Calculated properties

crystal & symmetry & case & method & remark & result \\
\hline
Pt5Ni3Cu8 & C2/m & Pd substituting for Pt (site 1 of 3), 1 in 15 & PBEsol & - & density of states within about 0.4 eV of the Fermi energy 0.789 states/eV per atom \\
YFeGe2 & R-3m & neutral Ge-on-Fe antisite, 32-atom cell & HSE06 & not the ground state & density of states within about 0.4 eV of the Fermi energy 0.281 states/eV per atom; spin polarization near E$_{F}$ -11.22 %; net μ$_{spin}$ per cell 14.94 μ_B; largest on-site spin moment 2.645 μ_B \\